Simulation summary

[HISS] Ga dangling bond with two Sb and one O back-bond near the Al2O3/Ga-terminated GaSb(001) interface, GaSb side, 0.0 Å from interface 1, i.e. the upper (001) face of GaSb with cation termination meeting Al2O3 (remark: one site in one model; the same calculation in HSE06 failed its lab check on Si and SiC): transition level above valence band of GaSb (+1/-1) = 0.56 eV
[ωB97X-D3(BJ)] gaseous AuCl(C2H4)⁺, doublet, cation of: chloro(ethylene)gold: Hirshfeld charge on the Au atom = 0.49 e, Hirshfeld charge on the Cl atom = 0.21 e, Hirshfeld charge on the ethylene ligand = 0.30 e, Hirshfeld spin population on the Au atom = 0.22, Hirshfeld spin population on the Cl atom = 0.78, Hirshfeld spin population on the ethylene ligand = 0.01
[a collision-limit estimate on ωB97M-V//PBE0-D3(BJ) with Lindemann falloff] gas-phase reaction Hacac → CH3C(OH)CHCO + CH3, Hacac: acetylacetone (enol) (remark: not checked against measurements): log10 of an upper bound on the rate constant in s⁻¹ (300 °C, in 100 Pa of N2) = -15.7
[PBEsol ΔSCF on r2SCAN geometries] alpha-Al2O3 (R-3c), Ir_Al defect, charge 0, atom: Al with 6 O at 1.84 to 2.02 Å, 2.6 Å from the defect (remark: such values missed their lab check, which had only other elements): core-level Al 2p binding-energy shift (relative to the perfect crystal) = 0.23 eV
[ωB97M-V//ωB97X-D3(BJ)] gaseous MoI5, name: molybdenum pentaiodide (remark: not checked against measurements; unsure, as CCSD(T) disagrees; probably a little low, as the bonds to iodine come out too short): vertical electron affinity = 3.73 eV, anion vertical detachment energy = 4.34 eV
[r2SCAN+rVV10] TiN(111) covered by a complete O layer continuing the N sublattice, with H on one third of the O atoms, butanal adsorbed, 0.93 nm² periodic slab model: change in the cell's dipole moment on adsorption (positive if its positive end points outward) = 0.10 e Å, change in work function on adsorption = -0.20 eV, zero-point correction to the adsorption energy = 0.05 eV, harmonic entropy of adsorption (250 °C, 1 bar) = -175 J/(mol K)
[r2SCAN + SOC] AgPd5P (P4/mmm), r2SCAN-optimized geometry: product ρλ of resistivity and mean free path (constant mean free path, along a) = 13.3 ×10⁻¹⁶ Ω m², product ρλ of resistivity and mean free path (constant mean free path, along c) = 13.0 ×10⁻¹⁶ Ω m², product ρλ of resistivity and mean free path (constant mean free path, from the conductivity's mean over directions) = 13.2 ×10⁻¹⁶ Ω m²
[RPBE//PBE0-D3(BJ)] gas-phase reaction Ir(hfac)(CO)2 → Ir(CF3)(CO)2 + CF3C(O)CHCO, hfac: hexafluoroacetylacetonate (remark: the same calculation in ωB97M-V missed its lab check on main-group barriers; a bond opens before this saddle, over an unknown barrier): activation enthalpy at 298 K (one step) = 228.2 kJ/mol
[PBE0-D3(BJ)] gas-phase reaction HfCp(NMe2)3 + NH3 → HfCp(NH2)(NMe2)2 + HNMe2 (remark: not checked against measurements): reaction enthalpy at 298 K = 1.0 kJ/mol, reaction entropy at 298 K and 1 bar = 25 J/(mol K)
[HSE06] β-Ga2O3 (C2/m), V_O defect, 3-coordinate O site, mean O–Ga bond length 1.91 Å, spin-only moments 1 μB (charge +1) and 0 μB (charge 0), charge 0 in a higher-lying local minimum (remark: one charge is never the lowest (negative U); the host also self-traps holes; such energies were too low in their lab check): vertical emission energy if radiative (hole capture at charge 0) = 1.40 eV, vertical photoionization energy (hole release from charge +1) = 3.97 eV
[r2SCAN+rVV10] clean (110) face of GaAs, reaction Ga(CH3)3(g) → Ga(CH3)2* + CH3* (dissociative adsorption; Ga(CH3)2 goes to the As atom and CH3 to the Ga atom) at two top atoms that surface each other across a trough (bare Ga and bare As), 1.35 nm² simulation cell: length of the new Ga-As bond in the product = 2.49 Å, length of the new C-Ga bond in the product = 2.02 Å
[HSE06 on r2SCAN+rVV10 geometries] polar orthorhombic (Pca21) Hf0.5Zr0.5O2 with La on 6.25% of the cation sites and compensating vacancies on 1.56% of the O sites, ε = +1% (biaxial), (111) film, Hf15Zr15La2O63 SQS supercell, uniform P reversal, spacer and polar layers trading places (remark: not checked against measurements): switching barrier = 40.5 meV per formula unit
[ωB97M-V//ωB97X-D3(BJ)] cleavage of the AlFBr–F bond in gas-phase AlF2Br (remark: not checked against measurements): bond dissociation energy at 0 K = 6.59 eV
[LAK ΔSCF on r2SCAN geometries] amorphous InGaZnO_x (In/Ga/Zn molar ratio 5/1/3), O atom (neighbours Ga at 1.86 Å (which has 4 O), Zn at 1.93 Å (4 O), In at 2.03 Å (6 O); 3.53 Å from the defect) at interstitial H (charge -1; as H on metal; nearest metals Zn at 1.7 Å, Ga at 1.7 Å, Zn at 2.8 Å, Zn at 2.9 Å and Ga at 3.1 Å) (remark: not checked against measurements; a learned potential made the glass; usually not the lowest form at this charge; includes a lasting rearrangement of the glass; without the cell's charged background, about 0.2 eV higher per unit of positive charge): core-level O 1s binding-energy shift (relative to its element's mean in the defect-free film) = -0.67 eV
[r2SCAN+rVV10] a single Ru adatom on Cu(111) with Ni in a quarter of its top layer (remark: the added element's arrangement is assumed): distance to the nearest Cu atom (at the easiest hop's saddle) = 2.42 Å, height above the clean surface's outermost atom (at the easiest hop's saddle) = 1.86 Å, Bader charge (at the easiest hop's saddle) = 0.14 e, magnitude of its Hirshfeld spin moment (at the easiest hop's saddle) = 2.67 μB
[HSE06 on r2SCAN geometries] amorphous InGaZnO4 of low density (5.24 g/cm³), O atom (bonded to 1 Ga and 2 Zn; 3.30 Å from the defect) at interstitial H (charge -1; as a hydroxyl; nearest metals Ga at 2.5 Å, In at 2.6 Å, Zn at 2.8 Å, In at 3.0 Å and In at 3.1 Å) (remark: such values missed their lab check; a learned potential made the glass; metals trap two of the electrons, and in HSE06 such forms are almost never as stable as charge +1): quadrupole coupling C_Q of ¹⁷O = 5.05 MHz
[PBEsol ΔSCF on r2SCAN+rVV10 geometries] α-cristobalite SiO2(101) with 4.9 single silanols per nm², C atom (in C4H11O2Si; bonded to 3 H and C) of the adsorbed product of the step O-Si(nPr)(OMe)2* + H2O → O-Si(nPr)(OH)(OMe)* + MeOH (earlier: Si(nPr)(OMe)3 binds at O-H and loses OMe as MeOH), coverage 0.61 per nm² (remark: not checked against measurements; the product may have lower forms): core-level C 1s binding-energy shift (relative to C bonded to 3 H and C in gaseous Si(nPr)(OMe)3) = -0.41 eV
[PBEsol] (2×1)-reconstructed Si0.5Ge0.5(100) surface with each dimer atom capped by a single H, band of the bend of GeH bonded to Ge and two Si (2 modes per cell) at the reacting site after the step Si-H* + HfCl4 → Si-HfCl3* + HCl, slab model with a cell area of 1.2 nm² (remark: one random arrangement of the alloy; the product may have lower forms): harmonic wavenumber (intensity-weighted mean) = 536 cm-1
[LC-ωPBE-D3(BJ)/SMD//B3LYP-D4] reaction of Si(NHSiH3)(NH2)2-NH2 (SiN cluster model) with liquid water to break the Si-N bond, pure water, 3 explicit water molecules added, via the associative pathway (remark: this method missed its lab check; ωB97M-V's Si-N barriers are far below those from measured etch rates): Gibbs energy barrier at 25 °C (largest rise from the reactants or any minimum reached first) = 74.9 kJ/mol, log10 of the Eyring rate per bond in s⁻¹ (25 °C, in pure water) = -0.3
[CCSD(T)//ωB97X-D3(BJ)] dissociative ionization of gas-phase TiClBr by electron impact to give TiBr⁺ + Cl + 2e⁻ (remark: not checked against measurements): thermochemical threshold energy at 0 K = 12.13 eV
[ωB97M-V//ωB97X-D3(BJ)] dissociative ionization of gaseous CF2ClI into CF2Cl + I⁺ + 2 e⁻ by electron impact: thermochemical threshold energy at 0 K = 12.37 eV
[PBEsol ΔSCF on r2SCAN+rVV10 geometries] adsorbate-free Co(0001), surface Co atom (bonded to 9 Co, and to F of the adsorbate; 0.1 Å above the adsorbate-free surface's top heavy atom; one of 7 alike) beside reacted SF6 (split into F4S (on Co) and 2 × F (on Co)), θ = 1.19 nm⁻² (remark: its lab check passed, but had no case like this; other products may be lower; about the mean of a spin-split line): core-level Co 2p3/2 binding-energy shift (relative to the substrate's own line) = -0.21 eV
[RPBE//r2SCAN+rVV10] AlOF (amorphous), reaction Al* + 3 F* + NH3(g) → Al vacancy + AlF3(NH3)(g) at a top Al atom (originally bonded to 4 F and 2 O), reconstructed surface, 1.39 nm² cell (remark: not checked against measurements; one site of one small amorphous model): overall reaction energy per atom removed = 1.55 eV
[TASK] Si(110) with a SiO2 interlayer beneath HfO2, Si dangling bond (backed by three Si, a centre of the Pb family) near the interface, 0.9 Å from the bottom SiO2/Si(110) interface (interface 4), on the Si side (remark: one site in one model; shallow levels aren't counted): stable charge with the Fermi level at the VBM of Si = 0.00 e, stable charge with the Fermi level at the CBM of Si = -1 e
[r2SCAN+rVV10] Ge-doped monoclinic ZrO2 (P21/c) with 6.25% of cation sites substituted, polar-phase (001) in-plane lattice, ε∥ = +2%, this phase in its lowest-energy epitaxial orientation, single quasirandom Zr30Ge2O64 supercell (remark: not checked against measurements): energy relative to the polar Pca21 film = -55.3 meV per formula unit
[PBE0-D3(BJ)] gas-phase reaction TiCl3(NHMe) → TiCl3 + NHMe (remark: not checked against measurements): bond dissociation enthalpy at 298 K = 303.8 kJ/mol, reaction entropy at 298 K and 1 bar = 168 J/(mol K)
[r2SCAN on HSE06 geometries] 4H-SiC, V_C–P_Si complex, 4H polytype, charge 0, spin 1/2, on the quasi-cubic site of C and the quasi-cubic site of Si, about Cs symmetry, nucleus: C with 4 Si at 1.87 to 1.89 Å, 1.89 Å from the atom with the most spin, mean of 2 alike: net spin on the atom (in its Voronoi cell) = 0.037 electrons
[PBEsol + Landauer transport] interstitial H at the Σ3 (111)[1-10] symmetric tilt grain boundary in CsCl-type RuAl, areal solute density 3.24 atoms/nm² (remark: the same calculation in r2SCAN missed its lab check on pure metals' clean boundaries; may not be converged): specific resistance added to the clean boundary's = 0.11 fΩ m², specific resistance = 1.61 fΩ m², mean electron reflection probability = 69.0 %, Landauer conductance per area = 0.4293 ×10¹⁵ S/m²
[DD-r2SCAN] HfO2 (Pca21), O_i–Si_Hf complex, ground-state configuration in each charge state (remark: the supercell may bias an open shell's anisotropy; not checked against measurements): lowest principal value of the elastic dipole (positive if it expands the crystal) (charge +1, Fermi level at the valence band top) = -1.2 eV, middle principal value of the elastic dipole (positive if it expands the crystal) (charge +1, Fermi level at the valence band top) = 2.8 eV, highest principal value of the elastic dipole (positive if it expands the crystal) (charge +1, Fermi level at the valence band top) = 18.1 eV
[PBE0-D3(BJ)/SMD//B3LYP-D4] aqueous cleavage of the Si-O bond of Si(OH)3-OAs(OH)2 (a cluster model of arsenic-doped oxide) by water, pure water, 3 explicit water molecules added, via the associative pathway (remark: this method missed its lab check): Gibbs energy of the reactant complex relative to the separated reactants (25 °C) = 0.8 kJ/mol, Gibbs energy of the first transition state relative to the separated reactants (Si-O forms, 25 °C) = 55.1 kJ/mol, Gibbs energy of the first intermediate relative to the separated reactants (adduct, 25 °C) = 50.0 kJ/mol, Gibbs energy of the second intermediate relative to the separated reactants (adduct, 25 °C) = 70.1 kJ/mol, Gibbs energy of the third transition state relative to the separated reactants (Si-O breaks and H transfer, 25 °C) = 72.8 kJ/mol, Gibbs energy of the product complex relative to the separated reactants (25 °C) = 5.4 kJ/mol
[harmonic transition-state theory on optB88-vdW//rev-vdW-DF2] the reaction Me-amd* → CH3NC(CH2)NCH3* + H* on Si-terminated NiSi2(111), Me-amd: N,N'-dimethylacetamidinate (remark: the same calculation in rev-vdW-DF2 missed its lab check on barriers): log10 of the forward rate constant in s⁻¹ (200 °C) = 3.8, log10 of the forward rate constant in s⁻¹ (300 °C) = 5.3, log10 of the forward rate constant in s⁻¹ (400 °C) = 6.4, log10 of the backward rate constant in s⁻¹ (300 °C, per site at unit coverages) = 6.5
[RPBE//rev-vdW-DF2] CCHCHCHC adsorbed on Si-terminated ZrSi2(021) (axes c < a < b) (remark: the same calculation in rev-vdW-DF2 missed its lab check): formation energy (against CH4(g) and H2(g)) = 7.51 eV